Calculations on a (001) superlattice of perovskite SrTiO3 and BaTiO3 (3 and 1 cation planes in turn, stress-free, space group Cm, pseudocubic axes a ≤ b, single domain at 0 K and fixed strain) with r2SCAN+rVV10 with PBEsol's Born charges and ε∞ (remark: this method missed its lab check; functionals disagree over twofold along one direction; the cell is polar, so this may be a frozen ferroelectric's response; its symmetry isn't settled; omits the quantum motion that keeps real SrTiO3 non-polar) yield a ⟨εs⟩ of 198, a cross-plane static dielectric constant κ of 145, a static dielectric tensor component εaa of 225, a static permittivity in the b direction of 225 and a static dielectric constant along c of 145.
With DFT-PBEsol, we obtain for Ge-substituted Hf0.5Zr0.5O2 with the tetragonal P42/nmc structure and an Ge cation fraction of 6.25% (εxx = εyy = +3% referred to the polar phase's (111) plane, this phase's own lowest-energy orientation, one SQS realization, Hf15Zr15Ge2O64) (remark: the same calculation in r2SCAN+rVV10 missed its lab check; the tetragonal cell is distorted, and is tetragonal only on average) an orientationally averaged static dielectric constant, clamped cell of 34.0, a static κ normal to the film at fixed strain, fourfold axis about 55° off the film normal of 27.6, a lowest eigenvalue of the clamped static dielectric tensor of 21.4, an intermediate principal static dielectric constant (strain-clamped) of 30.4 and a largest principal static dielectric constant at fixed strain of 50.2.
Calculations on Mo-doped polar orthorhombic (Pca2_1) ZrO2 with Mo on 6.25% of the cation sites and compensating vacancies on 3.12% of the cation sites (unstressed, disorder represented by a single Zr29Mo2O64 quasirandom cell) with DFT (LDA) yield an orientationally averaged static dielectric constant, clamped cell of 25.5, a low-frequency dielectric constant along [100], the long axis, at constant strain of 23.2, a static dielectric tensor component ε22 at constant strain of 26.8 and a static k value along the polar c axis at fixed strain of 26.6.
With DFT-r2SCAN, we obtain for vacancy-compensated La-doped ZrO2 (monoclinic, P21/c) with 6.25% La on cation sites and 1.56% vacancies on O sites (εxx = εyy = +3% referred to the polar phase's (111) plane, this phase's own lowest-energy orientation, one SQS realization, Zr30La2O63) (remark: not checked against measurements) an orientationally averaged static dielectric constant, clamped cell of 22.8, a clamped static out-of-plane κ for a long axis about 55° and a 2-fold axis about 55° to the film normal, the normal lying in the obtuse angle of 22.6, an average high-frequency dielectric constant ε∞ of 4.93, a lowest eigenvalue of the clamped static dielectric tensor of 19.0, an intermediate principal static dielectric constant (strain-clamped) of 23.4 and a largest principal static dielectric constant at fixed strain of 26.1.
With DFT-PBEsol, we obtain for anatase TiO2 with 1 Zr for Ti in 16 formula units (stress-free, space group P-4m2, the ideal anatase cell's axes a ≤ b, single domain at 0 K and fixed strain) (remark: the same calculation in r2SCAN+rVV10 missed its lab check) a ⟨εs⟩ of 57.2, a static dielectric tensor component εaa of 71.6, a static permittivity in the b direction of 71.6 and a static dielectric constant along c of 28.3.
With DFT (LDA), we obtain for the P21/c monoclinic phase of HfO2 with Gd dopants on 12.5% of cation sites and Nb co-dopants on 12.5% (unstressed, disorder represented by a single Hf24Gd4Nb4O64 quasirandom cell) an orientationally averaged static dielectric constant, clamped cell of 19.4, a lowest eigenvalue of the clamped static dielectric tensor of 15.5, an intermediate principal static dielectric constant (strain-clamped) of 20.2 and a largest principal static dielectric constant at fixed strain of 22.5.
With DFT (LDA), we obtain for polar orthorhombic (Pca21) Hf0.5Zr0.5O2 with Sc on 12.5% of the cation sites and compensating vacancies on 3.12% of the O sites ((111) film at -2% biaxial strain, one quasi-random Hf14Zr14Sc4O62 cell) (remark: not checked against measurements; the polar phase is strongly distorted) an orientationally averaged static dielectric constant, clamped cell of 39.2, a static dielectric constant perpendicular to the film plane at constant strain of 36.0, an average high-frequency dielectric constant ε∞ of 5.25, a low-frequency dielectric constant along [100], the long axis, at constant strain of 21.8, a static dielectric tensor component ε22 at constant strain of 30.5 and a static k value along the polar c axis at fixed strain of 65.3.
With DFT-r2SCAN, we obtain for tetragonal (P42/nmc) HfO2 with Si on 6.25% of the cation sites (stress-free, one quasi-random Hf30Si2O64 cell) (remark: the same calculation in r2SCAN+rVV10 missed its lab check; the tetragonal cell is distorted, and is tetragonal only on average; the cell is held, and may deform if free; functionals disagree widely) an orientationally averaged static dielectric constant, clamped cell of 106.1, a lowest eigenvalue of the clamped static dielectric tensor of 19.3, an intermediate principal static dielectric constant (strain-clamped) of 45.8 and a largest principal static dielectric constant at fixed strain of 253.2.
Calculations on tetragonal (P42/nmc) ZrO2 with Ce on 25% of the cation sites (stress-free, one quasi-random Zr24Ce8O64 cell) with DFT-r2SCAN (remark: the same calculation in r2SCAN+rVV10 missed its lab check) yield an orientationally averaged static dielectric constant, clamped cell of 51.1, a lowest eigenvalue of the clamped static dielectric tensor of 23.7, an intermediate principal static dielectric constant (strain-clamped) of 59.2 and a largest principal static dielectric constant at fixed strain of 70.4.
Calculations on vacancy-compensated Y-doped Hf0.5Zr0.5O2 (monoclinic, P21/c) with 18.8% Y on cation sites and 4.69% vacancies on O sites (unstressed, disorder represented by a single Hf13Zr13Y6O61 quasirandom cell) with DFT-r2SCAN yield an orientationally averaged static dielectric constant, clamped cell of 18.0, a lowest eigenvalue of the clamped static dielectric tensor of 15.9, an intermediate principal static dielectric constant (strain-clamped) of 18.5 and a largest principal static dielectric constant at fixed strain of 19.5.
Calculations on perovskite-structured CaTiO3 (monodomain (110) epilayer at 0 K, -2% equibiaxial strain, Pnma, pseudocubic a ≤ b, fixed-strain boundary conditions) with r2SCAN+rVV10 with PBEsol's Born charges and ε∞ (remark: this method missed its lab check; a very soft mode makes the permittivity uncertain normal to the film; functionals disagree over twofold along one direction; r2SCAN+rVV10 overestimates undoped CaTiO3's permittivity) yield a ⟨εs⟩ of 380, a total (electronic + ionic) out-of-plane dielectric constant of 680, a static dielectric tensor component εaa of 530, a static permittivity in the b direction of 530 and a static dielectric constant along c of 77.8.
With DFT-HSE06, we obtain for monoclinic (P21/c) HfO2 with Sn on 3.12% of the cation sites and uncompensated vacancies on 1.56% of the O sites (stress-free, one quasi-random Hf31SnO63 cell) (remark: not checked against measurements) an orientationally averaged static dielectric constant, clamped cell of 17.7, an average high-frequency dielectric constant ε∞ of 4.37, a lowest eigenvalue of the clamped static dielectric tensor of 15.0, an intermediate principal static dielectric constant (strain-clamped) of 18.3 and a largest principal static dielectric constant at fixed strain of 19.8.
With r2SCAN+rVV10, we obtain for tetragonal (P42/nmc) HfO2 with Mn on 6.25% of the cation sites and compensating vacancies on 3.12% of the O sites (stress-free, one quasi-random Hf30Mn2O62 cell) (remark: this method missed its lab check; the tetragonal cell is distorted, and is tetragonal only on average) an orientationally averaged static dielectric constant, clamped cell of 27.5, a lowest eigenvalue of the clamped static dielectric tensor of 22.7, an intermediate principal static dielectric constant (strain-clamped) of 26.7 and a largest principal static dielectric constant at fixed strain of 33.1.
With DFT-r2SCAN, we obtain for vacancy-compensated Y-doped HfO2 (monoclinic, P21/c) with 6.25% Y on cation sites and 1.56% vacancies on O sites (εxx = εyy = 0% referred to the polar phase's (001) plane, this phase's own lowest-energy orientation, one SQS realization, Hf30Y2O63) (remark: not checked against measurements) an orientationally averaged static dielectric constant, clamped cell of 17.5, a static permittivity normal to the film at fixed strain, with its long axis along the film's normal and its twofold axis in the film's plane of 15.1, an average high-frequency dielectric constant ε∞ of 4.51, a lowest eigenvalue of the clamped static dielectric tensor of 14.7, an intermediate principal static dielectric constant (strain-clamped) of 18.9 and a largest principal static dielectric constant at fixed strain of 19.1.
Calculations on perovskite KNbO3 ((001) film at -1% biaxial strain, space group Cm, pseudocubic axes a ≤ b, single domain at 0 K and fixed strain) with r2SCAN+rVV10 with PBEsol's Born charges and ε∞ (remark: this method missed its lab check; functionals give different space groups; the cell is polar, so this may be a frozen ferroelectric's response) yield a ⟨εs⟩ of 88.2, a total (electronic + ionic) out-of-plane dielectric constant of 20.7, a static dielectric tensor component εaa of 122, a static permittivity in the b direction of 122 and a static dielectric constant along c of 20.7.
Calculations on tetragonal (P42/nmc) ZrO2 with N on 3.12% of the anion sites and H on 3.12% of the anion sites (no external stress, supercell composition Zr32O60N2H2) with DFT-r2SCAN (remark: the same calculation in r2SCAN+rVV10 missed its lab check) yield an orientationally averaged static dielectric constant, clamped cell of 51.4, a lowest eigenvalue of the clamped static dielectric tensor of 19.5, an intermediate principal static dielectric constant (strain-clamped) of 66.5 and a largest principal static dielectric constant at fixed strain of 68.4.